## gaseous La(OH)(OiPr)2, name: hydroxodiisopropoxolanthanum
ωB97M-V//ωB97X-D3(BJ) results
O 2p share of the orbital emptied by vertical ionization: 70 %
H 1s share of the orbital emptied by vertical ionization: 12 %
C 2p share of the orbital emptied by vertical ionization: 11 %
root-mean-square radius of the orbital emptied by vertical ionization: 1.5 Å

## molybdenite (moly disulfide) (space group No. 194), defect pair of C replacing S and C replacing S, 2H polytype, at the measured lattice, charge -2, D3h symmetry, local vibrational mode: the highest of 4, shared by the defect's C and C
PBEsol results
harmonic wavenumber: 727 cm-1